Computed values

crystal, space group, theory, colour parameter L*, a*, b* coordinate in CIELAB colour space, metric chroma C*_ab
CoMoTa, "Ima2, orthorhombic", DFT-r2SCAN, 83, 0.00, 4, 4